Relaxed structures from a DFT study of C on Si's site near the interface of nitrided SiO2 on the polar faces of 4H-SiC

They can include metastable forms and reference structures, such as a clean host or a free molecule. Learned potentials proposed many of the starting structures, and made any amorphous part.

A periodic cell (C84H3N13O62Si121, charge -1, net moment 1 μB), relaxed in r2SCAN:
283
Lattice="11.0972 0 0 -0.4268 11.089 0 -0.4669 -0.38 26.8402" pbc="T T T"
C 2.007 2.018 0.721
C 10.066 2.876 0.736
C 3.279 7.255 0.719
C 0.198 7.908 0.724
C 7.947 0.567 0.811
C 6.325 6.467 0.791
N 4.98 1.316 0.943
C 1.195 5.009 0.88
N 8.359 8.724 0.944
N 5.383 9.505 0.924
N 10.524 10.912 0.916
N 7.08 3.544 0.982
N 4.178 4.232 0.989
N 9.231 5.776 1.025
N 2.427 10.2 0.958
Si 9.633 1.048 1.3
Si 5.017 7.811 1.326
Si 10.021 9.244 1.323
Si 7.092 9.979 1.34
Si 1.544 0.275 1.367
Si 6.708 1.787 1.352
Si 3.75 2.53 1.38
Si 0.715 3.274 1.409
Si 8.745 4.073 1.421
Si 5.835 4.709 1.447
Si 2.93 5.465 1.432
Si 8.034 7.031 1.438
Si 1.978 8.509 1.361
Si 4.128 10.707 1.382
Si -0.18 6.202 1.483
C 9.686 1.091 3.248
C 4.977 7.72 3.241
C 10.11 9.194 3.243
C 1.563 0.337 3.267
C 6.675 1.819 3.283
C 3.693 2.547 3.28
C 0.716 3.286 3.289
C 8.816 4.033 3.304
C 5.838 4.779 3.321
C 2.865 5.521 3.306
C -0.137 6.243 3.337
C 7.963 7 3.316
C 1.978 8.454 3.258
C 7.102 9.94 3.276
C 4.124 10.687 3.279
Si 6.265 0.094 3.902
Si 3.271 0.825 3.905
Si 0.278 1.559 3.899
Si 8.388 2.295 3.895
Si 5.412 3.04 3.919
Si 2.429 3.783 3.91
Si 10.525 4.512 3.926
Si 7.543 5.272 3.933
Si 4.567 6.012 3.921
Si 1.575 6.743 3.92
Si 9.672 7.495 3.925
Si 6.683 8.238 3.911
Si 3.698 8.963 3.887
Si 0.704 9.7 3.889
Si 8.816 10.446 3.869
C 6.26 0.099 5.813
C 3.277 0.836 5.807
C 0.293 1.572 5.801
C 8.398 2.312 5.804
C 5.412 3.059 5.816
C 2.428 3.797 5.806
C 10.534 4.529 5.815
C 7.544 5.279 5.822
C 4.564 6.022 5.815
C 1.574 6.753 5.816
C 9.675 7.498 5.817
C 6.68 8.23 5.817
C 3.699 8.965 5.8
C 0.715 9.701 5.795
C 8.825 10.442 5.785
Si 1.57 0.337 6.411
Si 9.679 1.075 6.404
Si 6.692 1.824 6.426
Si 3.711 2.566 6.42
Si 0.722 3.298 6.418
Si 8.82 4.042 6.416
Si 5.837 4.785 6.434
Si 2.86 5.524 6.423
Si -0.142 6.265 6.42
Si 7.966 7.005 6.436
Si 4.979 7.742 6.438
Si 1.995 8.478 6.433
Si 10.105 9.223 6.424
Si 7.115 9.958 6.42
Si 4.128 10.694 6.426
C 1.575 0.337 8.299
C 9.681 1.077 8.292
C 6.695 1.835 8.324
C 3.719 2.576 8.307
C 0.726 3.31 8.307
C 8.819 4.06 8.296
C 5.838 4.794 8.329
C 2.866 5.533 8.31
C -0.142 6.279 8.304
C 7.973 7.013 8.334
C 4.979 7.748 8.334
C 1.995 8.482 8.339
C 10.11 9.23 8.325
C 7.117 9.965 8.322
C 4.127 10.699 8.33
Si 7.976 0.603 8.943
Si 4.986 1.341 8.948
Si 2.023 2.053 8.901
Si 10.085 2.812 8.879
Si 7.122 3.566 8.945
Si 1.153 5.068 8.904
Si 9.259 5.777 8.945
Si -0.553 10.957 8.944
Si 4.134 4.301 8.958
Si 6.263 6.52 8.957
Si 3.276 7.251 8.97
Si 0.282 7.993 8.963
Si 8.403 8.745 8.952
Si 5.409 9.469 8.958
Si 2.419 10.208 8.967
C 10.081 2.819 10.733
C 7.981 0.616 10.845
C 4.983 1.349 10.849
C 2.036 2.051 10.768
C 7.132 3.581 10.843
C 1.158 5.089 10.771
C -0.115 -0.116 10.855
C 4.139 4.311 10.873
C 9.266 5.784 10.853
C 6.269 6.529 10.857
C 3.271 7.252 10.882
C 0.273 7.998 10.878
C 8.408 8.761 10.851
C 5.405 9.468 10.863
C 2.415 10.21 10.885
Si 0.725 3.317 11.17
Si 9.704 1.127 11.443
Si 6.692 1.857 11.448
Si 8.859 4.049 11.448
Si 1.583 0.378 11.516
Si 3.698 2.584 11.476
Si 5.86 4.807 11.487
Si 2.837 5.524 11.505
Si -0.127 6.26 11.505
Si 7.985 7.032 11.453
Si 4.979 7.738 11.503
Si 1.977 8.478 11.504
Si 10.113 9.263 11.487
Si 7.112 9.983 11.465
Si 4.132 10.711 11.476
C 0.731 3.32 12.897
C 9.723 1.161 13.342
C 6.679 1.877 13.318
C 7.996 7.052 13.322
C 3.686 2.605 13.39
C 8.897 4.045 13.371
C 5.903 4.829 13.401
C 4.964 7.72 13.425
C 1.962 8.477 13.394
C 10.112 9.303 13.399
C 7.105 10.001 13.355
C 4.131 10.705 13.371
C 1.59 0.41 13.515
C 2.821 5.495 13.451
C -0.133 6.244 13.469
Si 0.353 1.83 13.918
Si 8.405 2.353 13.922
Si 2.209 3.728 13.911
Si -0.379 4.374 13.921
Si 7.661 5.326 13.943
Si 3.679 8.977 13.945
Si 8.805 10.543 13.946
Si 6.249 0.155 13.955
Si 3.334 0.884 14.029
Si 5.423 3.128 13.995
Si 9.674 7.58 13.979
Si 6.694 8.258 13.986
Si 4.553 5.966 14.055
Si 1.563 6.726 14.106
Si 0.714 9.74 14.088
C 0.726 3.292 15.219
H 6.701 8.252 15.467
O 8.398 2.191 15.561
O 7.951 5.455 15.562
O 3.485 8.941 15.571
O 8.564 10.726 15.583
N 6.303 0.417 15.701
O 3.651 0.983 15.655
O 4.579 5.72 15.7
N 9.504 7.791 15.694
N 5.395 3.127 15.759
N 0.733 9.439 15.841
N 1.627 6.801 15.89
Si 7.934 0.751 16.173
Si 5.072 1.49 16.305
H 0.71 3.267 16.309
Si 2.13 8.446 16.315
Si 8.974 6.34 16.455
Si 5.029 4.532 16.727
O 10.342 5.464 16.749
Si -0.628 8.8 16.727
Si 0.603 6.275 17.207
O 7.959 0.868 17.742
O 6.112 5.212 17.747
O 0.028 7.708 17.747
O 3.894 3.987 17.786
O 8.192 6.819 17.759
O 2.597 8.446 17.842
O 4.924 1.576 17.922
O 9.775 9.715 17.875
Si 6.842 6.418 18.541
O 1.158 5.697 18.641
Si 3.98 2.658 18.718
O 5.912 7.734 18.712
O 0.261 0.721 18.805
O 2.499 2.046 18.869
Si 7.613 0.421 19.235
Si 10.014 10.539 19.246
O 6.021 10.384 19.291
O 2.053 10.486 19.332
Si 2.456 8.919 19.366
Si 1.716 0.817 19.517
O 8.996 -0.17 19.792
Si 5.517 8.905 19.767
O 7.339 1.805 20.008
O 7.403 5.955 19.975
Si 0.672 6.448 20.041
O 3.927 8.859 20.024
O 10.127 6.317 20.115
O 1.412 7.914 20.103
O 4.556 2.941 20.188
O -0.348 9.94 20.605
O 8.89 3.965 20.671
Si 8.794 5.593 20.724
O 1.456 1.005 21.116
Si 7.907 2.778 21.179
O 6.217 8.568 21.174
O 1.178 5.725 21.399
Si 5.11 2.664 21.679
Si 0.741 -0.276 21.843
O 6.552 3.403 21.827
O 5.358 1.078 21.96
O 7.846 10.362 22.15
O 8.761 1.882 22.211
O 8.598 6.072 22.242
Si 6.736 9.261 22.527
O 1.468 10.103 22.738
O 10.654 0.171 22.835
O 4.025 3.136 22.767
Si 9.076 0.455 22.883
Si 1.308 5.827 23.007
O 5.556 10.002 23.334
O 7.378 8.129 23.428
Si 5.46 0.427 23.452
O 1.864 4.404 23.5
Si 7.75 6.573 23.507
O 2.354 6.97 23.455
O 6.412 5.683 23.68
O -0.083 6.154 23.745
O 3.952 0.335 23.999
Si 3.198 3.688 24.039
Si 2.226 10.471 24.146
O 6.443 1.417 24.327
O 8.54 0.425 24.432
O 4.625 7.326 24.663
O 4.195 4.707 24.792
Si 5.314 5.866 24.846
O 8.649 6.503 24.824
Si 3.035 7.566 24.793
C 7.692 1.375 24.926
O 2.693 9.123 24.87
O 8.3 2.61 24.974
O 1.621 0.171 25.09
O 2.635 2.587 25.076
Si 10.15 6.049 25.115
O -0.042 2.137 25.191
O 10.055 4.469 25.474
Si 1.438 1.663 25.69
Si 9.732 2.904 25.762
O 2.545 6.761 26.119
O -0.282 7.14 26.14
O 6.126 5.865 26.229
H 0.772 4.651 26.632

A periodic cell (C84H3N13O62Si121, charge -1, net moment 1 μB), relaxed in r2SCAN:
283
Lattice="11.0972 0 0 -0.4268 11.089 0 -0.4669 -0.38 26.8402" pbc="T T T"
N 6.508 3.12 0.343
C 10.117 2.79 0.634
C 7.945 0.453 0.745
C 2.048 1.964 0.722
C 6.355 6.396 0.694
C 3.284 7.189 0.714
C 0.228 7.864 0.697
C 1.183 4.964 0.842
N 8.376 8.653 0.915
N 5.381 9.405 0.912
N 2.406 10.105 0.944
N 10.527 10.853 0.874
N 4.873 1.121 0.954
N 4.102 4.159 0.951
N 9.349 5.818 0.988
Si 9.623 0.983 1.241
Si 6.589 1.551 1.234
Si 5.802 4.589 1.227
Si 1.548 0.212 1.328
Si 5.028 7.72 1.318
Si 1.98 8.434 1.348
Si 10.036 9.184 1.29
Si 7.102 9.884 1.303
Si 3.74 2.437 1.391
Si 0.741 3.215 1.361
Si 8.947 4.13 1.375
Si 2.91 5.402 1.401
Si 8.063 6.967 1.397
Si 4.082 10.562 1.387
Si -0.11 6.195 1.481
C 1.576 0.28 3.235
C 9.698 1.034 3.194
C 6.691 1.773 3.169
C 0.738 3.229 3.249
C 5.894 4.677 3.16
C 4.996 7.645 3.223
C 1.993 8.393 3.248
C 10.127 9.14 3.213
C 7.118 9.872 3.243
C 3.715 2.481 3.269
C 8.874 3.981 3.259
C 2.88 5.458 3.277
C -0.101 6.194 3.331
C 7.985 6.938 3.274
C 4.131 10.598 3.276
Si 8.409 2.245 3.818
Si 4.605 5.925 3.846
Si 8.831 10.391 3.832
Si 6.281 0.032 3.852
Si 3.285 0.756 3.886
Si 0.291 1.505 3.861
Si 5.438 2.979 3.853
Si 2.448 3.723 3.884
Si 10.567 4.461 3.906
Si 7.572 5.205 3.854
Si 1.603 6.689 3.916
Si 9.694 7.44 3.899
Si 6.704 8.173 3.882
Si 3.714 8.885 3.884
Si 0.721 9.645 3.868
C 8.414 2.271 5.744
C 6.282 0.062 5.769
C 3.295 0.789 5.786
C 0.31 1.53 5.769
C 5.439 3.016 5.761
C 2.448 3.75 5.779
C 10.561 4.488 5.795
C 7.563 5.231 5.762
C 4.598 5.959 5.759
C 1.601 6.709 5.806
C 9.696 7.455 5.792
C 6.702 8.185 5.789
C 3.721 8.911 5.79
C 0.735 9.658 5.776
C 8.845 10.401 5.753
Si 1.587 0.297 6.391
Si 9.694 1.038 6.369
Si 6.715 1.786 6.388
Si 3.736 2.523 6.388
Si 0.743 3.256 6.397
Si 8.839 4.001 6.375
Si 5.866 4.736 6.397
Si 2.89 5.477 6.396
Si -0.118 6.225 6.402
Si 7.986 6.958 6.403
Si 5.005 7.687 6.408
Si 2.016 8.436 6.422
Si 10.123 9.183 6.402
Si 7.136 9.919 6.389
Si 4.151 10.65 6.401
C 1.596 0.311 8.281
C 9.698 1.053 8.264
C 6.717 1.808 8.293
C 3.745 2.548 8.281
C 0.749 3.282 8.288
C 8.838 4.032 8.264
C 5.862 4.764 8.3
C 2.893 5.503 8.288
C -0.121 6.252 8.287
C 7.994 6.981 8.308
C 5.002 7.712 8.311
C 2.015 8.455 8.327
C 10.13 9.204 8.305
C 7.136 9.937 8.296
C 4.151 10.67 8.309
Si 7.996 0.578 8.92
Si 5.01 1.315 8.928
Si 2.047 2.029 8.884
Si 10.105 2.788 8.857
Si 7.144 3.54 8.923
Si 4.159 4.274 8.94
Si 1.178 5.044 8.885
Si 9.28 5.75 8.925
Si 6.286 6.49 8.94
Si 0.302 7.969 8.949
Si 8.422 8.718 8.93
Si 5.431 9.44 8.938
Si -0.534 10.934 8.924
Si 3.299 7.224 8.954
Si 2.442 10.184 8.951
C 10.101 2.81 10.715
C -0.093 -0.125 10.836
C 8 0.606 10.828
C 5.006 1.337 10.835
C 2.061 2.042 10.755
C 7.153 3.57 10.828
C 1.18 5.079 10.755
C 9.287 5.774 10.837
C 6.292 6.516 10.845
C 8.429 8.75 10.835
C 5.427 9.454 10.848
C 4.163 4.301 10.861
C 3.292 7.24 10.87
C 0.294 7.987 10.866
C 2.439 10.199 10.873
Si 0.747 3.308 11.157
Si 9.724 1.118 11.426
Si 6.712 1.85 11.441
Si 8.878 4.043 11.437
Si 8.008 7.024 11.444
Si 1.606 0.37 11.503
Si 3.723 2.577 11.469
Si 5.883 4.798 11.483
Si 2.857 5.515 11.498
Si -0.106 6.252 11.497
Si 5 7.726 11.495
Si 1.998 8.469 11.497
Si 10.136 9.256 11.474
Si 7.133 9.974 11.453
Si 4.156 10.7 11.467
C 0.75 3.324 12.886
C 9.743 1.164 13.324
C 6.697 1.886 13.318
C 8.022 7.06 13.318
C 7.127 10.005 13.348
C 3.712 2.613 13.39
C 8.915 4.055 13.366
C 5.925 4.837 13.406
C 2.836 5.5 13.45
C 4.983 7.719 13.422
C 1.982 8.479 13.39
C 10.138 9.312 13.388
C 4.157 10.706 13.368
C 1.616 0.417 13.505
C -0.114 6.251 13.47
Si 0.372 1.834 13.906
Si 8.427 2.36 13.908
Si 2.227 3.733 13.906
Si -0.362 4.381 13.912
Si 3.698 8.978 13.945
Si 8.827 10.548 13.936
Si 6.276 0.163 13.959
Si 3.361 0.891 14.023
Si 5.447 3.147 14.019
Si 7.683 5.34 13.953
Si 9.699 7.597 13.986
Si 6.713 8.262 13.977
Si 4.566 5.966 14.064
Si 1.579 6.735 14.118
Si 0.741 9.751 14.087
C 0.738 3.301 15.211
O 8.434 2.211 15.546
H 6.72 8.259 15.459
O 3.689 1.001 15.645
O 7.96 5.501 15.577
O 3.5 8.942 15.57
O 8.596 10.742 15.576
N 6.342 0.442 15.707
O 4.56 5.713 15.71
N 9.529 7.847 15.701
N 5.42 3.17 15.8
N 0.762 9.479 15.848
N 1.623 6.825 15.907
Si 7.977 0.776 16.174
Si 5.102 1.512 16.312
H 0.719 3.279 16.301
Si 2.15 8.466 16.343
Si 8.949 6.423 16.479
Si -0.613 8.878 16.749
Si 5.058 4.592 16.796
O 10.305 5.542 16.821
Si 0.59 6.335 17.238
O 8.056 0.92 17.742
O 8.133 6.989 17.732
O 6.041 5.465 17.796
O 0.066 7.794 17.76
O 4.945 1.548 17.923
O 4.027 3.981 17.929
O 2.668 8.454 17.864
O 9.803 9.799 17.914
Si 6.806 6.66 18.591
O 1.152 5.766 18.672
Si 4.038 2.597 18.791
O 0.175 0.836 18.922
O 2.514 2.066 18.867
O 5.967 8.014 18.922
Si 7.619 0.567 19.24
O 1.941 10.507 19.219
Si 9.948 10.614 19.313
O 5.923 10.659 19.282
Si 2.478 8.99 19.37
Si 1.69 0.86 19.522
O 8.894 -0.188 19.869
Si 5.517 9.221 19.93
O 7.442 1.988 19.968
O 7.401 6.222 20.014
Si 0.69 6.539 20.07
O 10.146 6.565 20.102
O 1.474 7.973 20.144
O 3.916 9.067 20.111
O 4.618 2.65 20.291
O 8.915 4.234 20.505
Si 8.814 5.844 20.699
O -0.445 10.044 20.695
O 1.558 1.002 21.135
Si 7.965 3.055 21.075
O 1.119 5.747 21.42
O 6.204 9.242 21.394
O 6.585 3.673 21.675
Si 5.237 2.774 21.788
Si 0.666 -0.144 21.89
O 8.878 2.309 22.151
O 8.639 6.284 22.229
O 5.722 1.382 22.49
O 4.078 3.338 22.733
O 8.271 -0.151 22.798
Si 6.799 9.709 22.836
O 1.234 10.053 22.8
O -0.38 0.586 22.866
Si 1.245 5.791 23.036
Si 9.214 1.103 23.152
O 7.533 8.416 23.407
O 1.865 4.389 23.527
O 6.376 6.016 23.549
Si 7.773 6.828 23.467
O 2.232 6.983 23.49
O 3.774 0.29 23.747
O -0.159 5.996 23.779
O 5.647 10.25 23.837
Si 5.344 0.598 23.868
Si 3.263 3.793 24.043
Si 2.089 10.453 24.122
O 9.057 1.736 24.648
O 4.544 7.483 24.606
O 4.174 4.913 24.756
Si 5.313 6.059 24.757
O 8.616 6.618 24.81
Si 2.951 7.598 24.797
O 2.553 9.142 24.902
O 6.445 3.48 25.026
O 1.61 0.247 25.11
O 2.911 2.598 25.087
Si 10.031 5.95 25.124
O 0.334 2.51 25.216
O 5.705 1.38 25.291
O 9.719 4.359 25.38
Si 9.884 2.756 25.63
Si 1.653 1.745 25.707
C 6.079 2.611 25.779
O 6.145 6.099 26.131
O 2.533 6.753 26.121
O -0.285 6.999 26.141
H 0.749 4.629 26.591

A periodic cell (C84H3N13O62Si121, charge +1, net moment 1 μB), relaxed in r2SCAN:
283
Lattice="11.0972 0 0 -0.4268 11.089 0 -0.4669 -0.38 26.8402" pbc="T T T"
C 7.854 0.548 0.598
C 10.055 2.812 0.588
C 2.035 2.009 0.719
C 6.317 6.46 0.726
C 3.237 7.211 0.685
C 0.169 7.867 0.671
C 1.156 4.989 0.825
N 4.942 1.308 0.931
N 7.049 3.528 0.909
N 8.33 8.704 0.92
N 5.358 9.486 0.889
N 2.415 10.178 0.935
N 10.515 10.89 0.857
N 4.15 4.218 0.969
N 9.214 5.753 0.977
Si 9.673 1.032 1.211
Si 1.549 0.264 1.323
Si 6.613 1.827 1.32
Si 0.704 3.249 1.333
Si 8.744 4.044 1.323
Si 4.984 7.776 1.27
Si 1.952 8.484 1.322
Si 10.008 9.214 1.27
Si 7.046 9.886 1.333
Si 3.726 2.529 1.388
Si 5.807 4.71 1.386
Si 2.892 5.44 1.406
Si -0.201 6.178 1.446
Si 8.017 6.999 1.402
Si 4.095 10.688 1.363
C 9.639 1.065 3.15
C 1.544 0.32 3.224
C 6.67 1.795 3.222
C 0.691 3.266 3.226
C 8.806 4.009 3.225
C 4.958 7.702 3.192
C 1.96 8.435 3.22
C 10.098 9.177 3.194
C 7.087 9.946 3.223
C 3.683 2.535 3.27
C 5.828 4.767 3.267
C 2.841 5.499 3.277
C -0.154 6.223 3.3
C 7.952 6.986 3.276
C 4.105 10.671 3.251
Si 0.255 1.544 3.838
Si 8.374 2.289 3.844
Si 8.808 10.427 3.826
Si 6.238 0.084 3.876
Si 3.25 0.812 3.882
Si 5.398 3.035 3.886
Si 2.404 3.767 3.882
Si 10.508 4.494 3.881
Si 7.534 5.254 3.884
Si 4.549 5.994 3.884
Si 1.555 6.726 3.892
Si 9.661 7.478 3.891
Si 6.665 8.217 3.869
Si 3.678 8.944 3.858
Si 0.69 9.685 3.856
C 0.272 1.558 5.745
C 8.815 10.432 5.738
C 6.25 0.09 5.777
C 3.264 0.823 5.779
C 8.389 2.299 5.752
C 5.409 3.046 5.777
C 2.413 3.783 5.774
C 10.521 4.516 5.772
C 7.537 5.266 5.777
C 4.555 6.008 5.778
C 1.563 6.741 5.786
C 9.665 7.488 5.781
C 6.67 8.224 5.772
C 3.688 8.952 5.768
C 0.705 9.688 5.76
Si 1.556 0.325 6.382
Si 9.668 1.063 6.372
Si 6.687 1.813 6.401
Si 3.703 2.554 6.394
Si 0.709 3.285 6.386
Si 8.813 4.03 6.385
Si 5.833 4.774 6.407
Si 2.852 5.511 6.4
Si -0.15 6.251 6.393
Si 7.96 6.993 6.405
Si 4.971 7.729 6.412
Si 1.986 8.464 6.412
Si 10.097 9.209 6.397
Si 7.107 9.948 6.394
Si 4.118 10.68 6.405
C 1.567 0.333 8.268
C 9.673 1.072 8.258
C 6.69 1.831 8.295
C 3.716 2.573 8.28
C 0.719 3.303 8.274
C 8.811 4.055 8.265
C 5.833 4.79 8.301
C 2.862 5.527 8.285
C -0.149 6.272 8.275
C 7.965 7.008 8.302
C 4.975 7.741 8.307
C 1.989 8.477 8.315
C 10.104 9.225 8.295
C 7.111 9.96 8.292
C 4.122 10.693 8.305
Si 7.972 0.596 8.925
Si 4.983 1.335 8.933
Si 2.021 2.048 8.883
Si 10.082 2.805 8.857
Si 7.119 3.562 8.929
Si 4.133 4.296 8.946
Si 1.152 5.062 8.886
Si 9.256 5.771 8.927
Si 6.261 6.513 8.945
Si 0.279 7.986 8.947
Si 8.4 8.737 8.934
Si 5.407 9.46 8.944
Si -0.556 10.95 8.925
Si 3.274 7.245 8.957
Si 2.416 10.203 8.952
C 2.039 2.052 10.749
C 10.079 2.822 10.707
C -0.114 -0.115 10.829
C 7.978 0.617 10.822
C 4.982 1.35 10.83
C 7.13 3.584 10.826
C 1.158 5.093 10.751
C 9.266 5.788 10.83
C 6.27 6.529 10.844
C 8.409 8.763 10.829
C 5.406 9.465 10.846
C 4.141 4.314 10.86
C 3.272 7.253 10.868
C 0.274 7.999 10.857
C 2.416 10.212 10.866
Si 0.722 3.323 11.158
Si 9.702 1.131 11.427
Si 6.688 1.863 11.444
Si 8.857 4.058 11.437
Si 7.986 7.037 11.449
Si 1.582 0.382 11.51
Si 3.698 2.591 11.476
Si 5.859 4.811 11.495
Si 2.835 5.528 11.508
Si -0.129 6.265 11.502
Si 4.977 7.736 11.508
Si 1.975 8.482 11.501
Si 10.115 9.267 11.478
Si 7.111 9.987 11.458
Si 4.133 10.714 11.472
C 0.737 3.325 12.882
C 9.728 1.167 13.314
C 6.681 1.886 13.311
C 8.007 7.062 13.315
C 7.114 10.005 13.343
C 3.695 2.614 13.388
C 8.904 4.056 13.35
C 5.911 4.835 13.412
C 4.968 7.717 13.431
C 1.969 8.484 13.385
C 10.124 9.311 13.383
C 4.144 10.71 13.362
C 1.598 0.417 13.5
C 2.825 5.501 13.452
C -0.125 6.252 13.464
Si 0.355 1.837 13.907
Si 8.411 2.364 13.9
Si 2.209 3.735 13.912
Si -0.375 4.383 13.915
Si 7.673 5.338 13.949
Si 3.683 8.983 13.95
Si 8.815 10.55 13.933
Si 6.264 0.162 13.962
Si 3.344 0.89 14.026
Si 5.429 3.139 14.027
Si 9.684 7.598 13.988
Si 6.7 8.264 13.986
Si 4.553 5.959 14.094
Si 1.569 6.741 14.122
Si 0.724 9.749 14.096
C 0.721 3.297 15.208
O 8.423 2.216 15.53
H 6.714 8.264 15.466
O 3.676 0.98 15.642
O 7.98 5.477 15.561
O 3.489 8.959 15.57
O 8.597 10.743 15.566
N 6.343 0.429 15.703
O 4.556 5.673 15.735
N 9.525 7.825 15.699
N 5.403 3.134 15.797
N 0.747 9.467 15.847
N 1.642 6.827 15.898
Si 7.979 0.779 16.166
Si 5.091 1.479 16.317
H 0.698 3.271 16.297
Si 2.146 8.473 16.347
Si 8.993 6.372 16.465
Si 5.066 4.535 16.815
O 10.36 5.498 16.758
Si -0.616 8.845 16.756
Si 0.619 6.306 17.226
O 8.101 0.94 17.727
O 6.129 5.34 17.771
O 8.218 6.876 17.759
O 0.066 7.75 17.754
O 4.945 1.499 17.924
O 2.647 8.472 17.866
O 9.804 9.755 17.921
O 4.065 3.932 17.981
Si 6.852 6.562 18.557
O 1.181 5.725 18.651
O 5.946 7.892 18.716
Si 4.066 2.536 18.833
O 0.221 0.762 18.926
O 2.535 2.028 18.924
O 5.947 10.554 19.092
Si 7.624 0.484 19.185
Si 9.969 10.563 19.324
Si 2.514 8.944 19.401
O 2.009 10.476 19.351
Si 1.712 0.822 19.579
Si 5.575 9.105 19.738
O 8.906 -0.231 19.846
O 7.365 1.851 19.987
O 7.41 6.223 20.031
O 10.173 6.448 20.121
Si 0.721 6.471 20.064
O 1.501 7.912 20.15
O 3.994 8.962 20.069
O 4.664 2.516 20.333
O 8.837 4.115 20.334
Si 8.819 5.711 20.65
O -0.435 9.993 20.719
Si 7.978 2.933 21.026
O 6.469 9.072 21.075
O 1.51 0.993 21.187
O 1.182 5.672 21.405
Si 5.279 2.593 21.836
O 6.636 3.49 21.771
Si 0.678 -0.205 21.923
O 9.005 2.221 22.032
O 8.664 5.935 22.237
Si 6.941 9.534 22.549
O 5.736 1.207 22.58
O 8.198 -0.168 22.694
O 4.121 3.187 22.763
O 1.316 10.04 22.814
O -0.397 0.428 22.943
Si 1.33 5.729 23.011
Si 9.211 1.029 23.091
O 7.797 8.3 23.08
Si 7.848 6.726 23.372
O 5.572 9.79 23.379
O 1.941 4.337 23.541
O 2.366 6.894 23.451
O 6.388 6.05 23.575
Si 5.492 0.162 23.799
O -0.057 5.997 23.78
O 3.907 0.099 23.998
Si 3.331 3.713 24.051
Si 2.108 10.371 24.189
O 9.027 1.767 24.56
O 4.309 4.799 24.742
Si 5.353 6.027 24.802
O 8.649 6.604 24.755
O 4.55 7.435 24.818
Si 2.939 7.51 24.82
O 2.432 9.014 24.975
O 1.626 0.214 25.134
O 2.936 2.554 25.121
Si 10.069 5.953 25.07
O 0.326 2.471 25.198
O 6.234 0.568 25.271
O 9.741 4.365 25.349
O 7.577 10.247 25.372
Si 9.874 2.755 25.558
Si 1.656 1.724 25.694
C 7.26 -0.073 25.923
O 2.475 6.63 26.116
O -0.315 7.017 26.126
O 6.199 5.926 26.176
H 0.739 4.649 26.574
